a 5-atom Mo cluster on β-Si3N4(10-10) with 4.5 NH2 and 4.5 NH per nm², lowest form found, unreacted with the surface; r2SCAN+rVV10 (remark: this method missed its lab check); formation energy per metal atom (reference: bulk metal) 2.87 eV; mean adsorption energy per atom relative to free atoms (positive = exothermic) 3.12 eV
Rh 5-mer on Si(111) with a complete CH$_3$ termination of one CH$_3$ on every top Si atom, lowest-energy geometry found, no chemical reaction with the support; r2SCAN+rVV10 (remark: this method missed its lab check; may include a change of the surface itself); formation energy per metal atom (reference: bulk metal) 2.67 eV; mean adsorption energy per atom relative to free atoms (positive = exothermic) 3.11 eV
adsorbed rhodium cluster of 3 atoms on the clean Ti-terminated TiN(111) surface, lowest-energy geometry found, no chemical reaction with the support; r2SCAN+rVV10 (remark: this method missed its lab check; the slab's magnetism may be an artefact); formation energy per metal atom (reference: bulk metal) -0.55 eV; mean adsorption energy per atom relative to free atoms (positive = exothermic) 6.34 eV
a 6-atom Pd cluster on Ru(0001), with a quarter layer of O in hcp hollows (2×2), lowest form found, unreacted with the surface; r2SCAN+rVV10 (remark: this method missed its lab check; a larger cell may hold a lower, longer shape; rests on an intact structure that is metastable against reacting with the surface; the slab's magnetism may be an artefact; this method wrongly makes the bulk metal magnetic); formation energy per metal atom (reference: bulk metal) 0.52 eV
2-atom Mo nucleus on a substrate-free MoS$_2$ monolayer with one S vacancy for every 16 top S sites, lowest-energy geometry found, no chemical reaction with the support; DFT (PBEsol) (remark: the same calculation in r2SCAN+rVV10 missed its lab check; rests on an intact structure that is metastable against reacting with the surface; the flat form isn't level); formation energy per metal atom (reference: bulk metal) 2.36 eV; mean adsorption energy per atom relative to free atoms (positive = exothermic) 4.76 eV
5-atom palladium cluster supported on hydroxylated α-Al$_2$O$_3$(0001) bearing 15.3 bridging OH per square nanometre, lowest-energy geometry found, no chemical reaction with the support; r2SCAN+rVV10 (remark: this method missed its lab check; this method wrongly makes the bulk metal magnetic); formation energy per metal atom (reference: bulk metal) 1.92 eV
platinum cluster (n = 4) on a bare TaN(100) substrate in the distorted cubic phase, lowest-energy geometry found, no chemical reaction with the support; r2SCAN+rVV10 (remark: this method missed its lab check; rests on an intact structure that is metastable against reacting with the surface; the slab's magnetism may be an artefact; a soft, vacancy-free slab, unlike the real crystal); formation energy per metal atom (reference: bulk metal) 0.47 eV; mean adsorption energy per atom relative to free atoms (positive = exothermic) 5.64 eV; energy required to break up into separate 2- and 2-atom clusters on the surface 1.28 eV
Pd6/Ta(110), lowest-energy geometry found, no chemical reaction with the support; r2SCAN+rVV10 (remark: this method missed its lab check; this method wrongly makes the bulk metal magnetic); formation energy per metal atom (reference: bulk metal) -1.02 eV
Rh_6/α-cristobalite SiO$_2$(101), F coverage 4.9 per nm², lowest-energy geometry found, no chemical reaction with the support; rev-vdW-DF2 (remark: the same calculation in r2SCAN+rVV10 missed its lab check); formation energy per metal atom (reference: bulk metal) 2.71 eV; mean adsorption energy per atom relative to free atoms (positive = exothermic) 3.40 eV
adsorbed Mo2 cluster on Si$_{0.5}$Ge$_{0.5}$(100)-(2×1) with the dangling bond of each surface dimer atom saturated by one H, best structure found, including reacted configurations; r2SCAN+rVV10 (remark: this method missed its lab check; it reacts with the surface, and a lower structure may well be missing); formation energy per metal atom (reference: bulk metal) 2.53 eV; mean adsorption energy per atom relative to free atoms (positive = exothermic) 3.46 eV
Mo_4/1T-PtSe$_2$ (monolayer), lowest-energy geometry found, no chemical reaction with the support; DFT (PBEsol) (remark: the same calculation in r2SCAN+rVV10 missed its lab check; rests on an intact structure that is metastable against reacting with the surface; the heaped form may be barely stable, or a saddle); formation energy per metal atom (reference: bulk metal) 2.88 eV; mean adsorption energy per atom relative to free atoms (positive = exothermic) 4.24 eV; energy required to break up into separate 2- and 2-atom clusters on the surface 3.36 eV
a 3-atom Co cluster on bare Ge(100), with buckled dimers (p(2×2)), lowest form found, including any reaction with the surface; DFT (PBEsol) (remark: the same calculation in r2SCAN+rVV10 missed its lab check; may include a change of the surface itself; an atom lies within the surface; it reacts with the surface, and a lower structure may well be missing); formation energy per metal atom (reference: bulk metal) 0.44 eV; mean adsorption energy per atom relative to free atoms (positive = exothermic) 5.38 eV
a 6-atom W cluster on monolayer MoTe2, lowest form found, unreacted with the surface; r2SCAN+rVV10 (remark: this method missed its lab check; rests on an intact structure that is metastable against reacting with the surface; the program warned about an electronic state); formation energy per metal atom (reference: bulk metal) 3.41 eV; mean adsorption energy per atom relative to free atoms (positive = exothermic) 4.95 eV; energy required to break up into separate 4- and 2-atom clusters on the surface 6.50 eV; energy required to break up into separate 3- and 3-atom clusters on the surface 7.16 eV
Ta_3/ML-WSe$_2$ (ML = monolayer), lowest-energy geometry found, no chemical reaction with the support; r2SCAN+rVV10 (remark: this method missed its lab check); formation energy per metal atom (reference: bulk metal) 4.07 eV; mean adsorption energy per atom relative to free atoms (positive = exothermic) 4.24 eV
a 3-atom Mo cluster on bare monoclinic HfO2(-111), lowest form found, unreacted with the surface; r2SCAN+rVV10 (remark: this method missed its lab check; a much lower form may have been missed; the flat form isn't level); formation energy per metal atom (reference: bulk metal) 2.89 eV; mean adsorption energy per atom relative to free atoms (positive = exothermic) 3.09 eV
ZrN(100)-supported Co_4 cluster (bare support), lowest-energy geometry found, no chemical reaction with the support; r2SCAN+rVV10 (remark: this method missed its lab check; the reference is hcp Co, though this method puts fcc lower); formation energy per metal atom (reference: bulk metal) 1.29 eV
Pd4/Co(0001), lowest-energy geometry found, no chemical reaction with the support; RPBE (remark: the same calculation in r2SCAN+rVV10 missed its lab check; this method wrongly makes the bulk metal magnetic); formation energy per metal atom (reference: bulk metal) 0.09 eV
RuO$_2$(110)-supported Rh_2 cluster (bare support), lowest-energy geometry found, no chemical reaction with the support; DFT (PBEsol) (remark: the same calculation in r2SCAN+rVV10 missed its lab check; the slab's magnetism may be an artefact); formation energy per metal atom (reference: bulk metal) 2.11 eV; mean adsorption energy per atom relative to free atoms (positive = exothermic) 4.56 eV